Simulation summary

When Mn⁴⁺-doped K2SiF6 at 4 GPa is calculated with embedded-cluster CASCI(3,5) on r2SCAN orbitals, the ⁴T_2g ← ⁴A_2g absorption maximum is 2.546 eV, the Stokes shift energy of the ⁴T_2 level is 0.370 eV and the emission energy is 1.799 eV.
We ran r2SCAN on the hydrogen interstitial in tetragonal tetratantalum hafnium pentacarbide (I4/m) and found that its interstitial hydrogen binding energy is -1.88 eV, its change in cell volume induced by one extra hydrogen atom is 3.7 Å^3 and its net spin moment change of the simulation cell after inserting one hydrogen atom is 0.00 μ_B.